First-principles data

| crystal | symmetry | method | remark | heat of formation [eV atom⁻¹] | observed |
|---|---|---|---|---|---|
| Zn2SSe | P3m1 | PBEsol+D3 | - | -0.7 | - |
| K2TaNbO6 | P4/mmm | SevenNet-l3i5 (machine-learned potential) | - | -2.6 | - |
| WMoO6 | P21 | PBEsol | - | -2.1 | - |
| KBe2BO3F2 | R32 | PBEsol | - | -2.9 | - |
| Pb2Mn2PAs | Pmm2 | MACE-MPA-0 (machine-learned potential) | doubtful: it relaxed to a cell whose proportions differ from the given one's by over 8% | -0.1 | - |
| KCaZrNbO6 | F-43m | MACE-MPA-0 (machine-learned potential) | - | -2.9 | - |
| CoNi2Si6 | Immm | LAK | doubtful: it includes the strain energy of another functional's geometry | -0.2 | - |
| HfSnO4 | I41md | PBEsol | doubtful: it includes the strain energy of another functional's geometry | -2.6 | - |
| InGaAl2P4 | Cm | PBEsol | - | -0.4 | - |
| TaCrN2 | Pmm2 | RPBE | - | -0.6 | - |
| HgCd4S4Se | I-4m2 | PBE | doubtful: it includes the strain energy of another functional's geometry | -0.5 | - |
| K2Fe12P7 | P-6 | PBE | - | -0.3 | - |
| PbSrTi2O6 | Amm2 | r²SCAN | - | -3.0 | - |
| Hg5STe4 | R3m | PBEsol | doubtful: it includes the strain energy of another functional's geometry | -0.1 | - |
| Li2InAl | Fm-3m | PBEsol | - | -0.2 | - |
| Mg5CdO6 | Cm | PBEsol | - | -2.4 | - |
| In2MoO6 | P42/mnm | r²SCAN | - | -1.9 | - |
| W2SeTe3 | P3m1 | PET-MAD-S 1.6 (machine-learned potential) | doubtful: it includes the strain energy of another functional's geometry | -0.2 | - |
| La3ScAg4 | Im-3m | vdW-DF-C09 | doubtful: it includes the strain energy of another functional's geometry | -0.2 | - |
| CaMg2Bi2 | P-3m1 | SevenNet-l3i5 (machine-learned potential) | - | -0.5 | - |
| ZrWN2 | P4/mmm | PBEsol | - | -0.9 | - |
| Ta2Al3C4 | P63/mmc | PET-OMAD-S (machine-learned potential) | - | -0.3 | - |
| WAl2B2 | Imm2 | PBE | doubtful: it includes the strain energy of another functional's geometry | 0.1 | - |
| FeTaO4 | Cmmm | LDA | not the ground state; doubtful: it includes the strain energy of another functional's geometry | -2.4 | - |
| Zr2Al3C4 | P63/mmc | LAK | doubtful: it includes the strain energy of another functional's geometry | -0.6 | - |
| TbMnPt | Pmc21 | PBE | - | -0.7 | - |
| Fe3CoMn3 | Cm | PET-OMat-S (machine-learned potential) | - | 0.0 | - |
| FeS | P63mc | PET-OMat-S (machine-learned potential) | - | -0.3 | FeS (α, iron-rich pyrrhotite): formation enthalpy = -100 kJ/mol |
| Mn2CdZn | P4/mmm | PET-OMat-S (machine-learned potential) | - | 0.2 | - |
| Rb2TaNbO6 | P4/mmm | PBE | doubtful: it includes the strain energy of another functional's geometry | -2.5 | - |
| ZrSSe | C2/m | rev-vdW-DF2 | - | -1.6 | - |
| InB2N3 | Cm | vdW-DF-cx | - | -0.6 | - |